{"formula": "Li2CdSb", "sg": "Fm-3m", "xc": "DFT (r2SCAN)", "smallest principal plasma frequency ħω_p [eV]": 6.34, "planar-surface α_s [%]": 41, "plasmonic quality factor −ε_1/ε_2 at 300 nm": 0.42, "reflectance R at λ = 300 nm [%]": 51, "visible light transmittance of a film 10 nm thick [%]": 16, "reflectance contrast between polarisations at 300 nm [points]": 0}
{"formula": "Sc2SCl2", "sg": "P-3m1", "xc": "r2SCAN+rVV10", "smallest principal plasma frequency ħω_p [eV]": 0.35, "planar-surface α_s [%]": 44, "plasmonic quality factor −ε_1/ε_2 at 633 nm": 0.00, "reflectance R at λ = 633 nm [%]": 49}
{"formula": "ScCBr", "sg": "C2/m", "xc": "r2SCAN+rVV10", "smallest principal plasma frequency ħω_p [eV]": 0.46, "planar-surface α_s [%]": 56, "plasmonic quality factor −ε_1/ε_2 at 633 nm": 0.00, "reflectance R at λ = 633 nm [%]": 37}
{"formula": "CsRh2Ge2", "sg": "I4/mmm", "case": "wavelength: 633, thickness: 10", "xc": "r2SCAN+rVV10", "smallest principal plasma frequency ħω_p [eV]": 2.11, "reflectance R at λ = 633 nm [%]": 39, "plasmonic quality factor −ε_1/ε_2 at 633 nm": 0.00, "CIE 1976 lightness (L*)": 71, "a* (redness/greenness)": -3, "colour coordinate b*": -1}
{"formula": "Au2GaAl3", "sg": "Pn-3m", "case": "wavelength: 633, thickness: 10", "xc": "DFT (PBEsol)", "smallest principal plasma frequency ħω_p [eV]": 7.44, "ω_p,mid/ω_p,max (principal values)": 1, "reflectance R at λ = 633 nm [%]": 34, "plasmonic quality factor −ε_1/ε_2 at 633 nm": 0.00, "CIE 1976 lightness (L*)": 74, "a* (redness/greenness)": -5}
{"formula": "Th3Ru", "sg": "Cmcm", "case": "wavelength: 633, thickness: 10", "xc": "DFT (PBEsol)", "smallest principal plasma frequency ħω_p [eV]": 3.29, "ω_p,mid/ω_p,max (principal values)": 0.64, "reflectance R at λ = 633 nm [%]": 70, "plasmonic quality factor −ε_1/ε_2 at 633 nm": 0.59, "CIE 1976 lightness (L*)": 86, "a* (redness/greenness)": 1}
{"formula": "CaZnC3", "sg": "P6/mmm", "case": "wavelength: 532, thickness: 10", "xc": "DFT (PBEsol)", "smallest principal plasma frequency ħω_p [eV]": 1.41, "reflectance R at λ = 532 nm [%]": 60, "plasmonic quality factor −ε_1/ε_2 at 532 nm": 0.51, "CIE 1976 lightness (L*)": 81, "a* (redness/greenness)": -2, "colour coordinate b*": 1}
{"formula": "RbScI3", "sg": "P6_3/mmc", "xc": "r2SCAN+rVV10", "smallest principal plasma frequency ħω_p [eV]": 0.83, "planar-surface α_s [%]": 84}